{"compound": "freestanding ZnO thin film with (0001) orientation and 6 cation layers derived from the wurtzite structure (P63mc)", "system": "2×2 surface unit cell, area 36 Å², 1 F⁻ added to the positively charged face and an equal number of H⁺ to the negatively charged face", "method": "PBEsol on r2SCAN+rVV10 geometries", "remark": "not checked against measurements; unsure, as the film's gap is nearly or fully closed in r2SCAN+rVV10; includes the effect of the field from its faces' net charge", "surface excess energy per unit area relative to the parent crystal and gaseous HF at 0 K, averaged over both sides [J/m2]": 0.866, "energy above the bulk hexagonal wurtzite phase (P63mc) plus free HF at 0 K [meV per cation]": 162.9}
{"compound": "perovskite cell of 8 SrTiO3 units with co-substitution of 3 Sr by Nd and 3 Ti by Al", "system": "single stress-free SQS cell, P1, axes apc ≤ bpc ≤ cpc", "method": "PBEsol", "remark": "not checked against measurements; the cell is polar, so this may be a frozen ferroelectric's response; omits the quantum motion that keeps real SrTiO3 non-polar; includes local shifts around the defects", "P_ion (formal charges) [μC/cm2]": 3.0}
{"compound": "Si2H6 adsorbed on Co/Si-terminated CoSi(100) precovered with 3.2 Me-amd per nm²", "system": "1.56 nm² cell, Me-amd: N,N'-dimethylacetamidinate", "method": "optB88-vdW//rev-vdW-DF2", "remark": "the same calculation in rev-vdW-DF2 missed its lab check on clean surfaces; it may split as it lands; the layer has a lower arrangement that the search missed", "ΔE_ads (negative for stable adsorption) [eV]": -0.81}
{"compound": "zinc-blende GaP", "space_group": "F-43m", "system": "vacancy of P next to interstitial H, charge +1, spin 1/2, about Cs symmetry, nucleus: Ga with 4 P at 2.36 Å, 3.86 Å from the atom with the most spin", "method": "HSE06", "remark": "this charge is never the stable one; the isotropic part lacks core polarization", "⁶⁹Ga principal hyperfine coupling constant (smallest in magnitude) [MHz]": 81.6, "gallium-69 hyperfine parameter along the principal axis of second-strongest coupling [MHz]": 83.3, "principal value of A(⁶⁹Ga) with the greatest magnitude [MHz]": 98.4}